Calculations on the P-S pair (P on Cu's site and S on Cu's site) in Cu [Fm$\bar{3}$m, No. 225] (108-site supercell, 3.14 Å apart, on lattice sites 2.53 Å apart, sharing no host neighbours) with r2SCAN yield a nearest S–Cu separation of 2.27 angstrom and a S off-site displacement of 0.37 angstrom.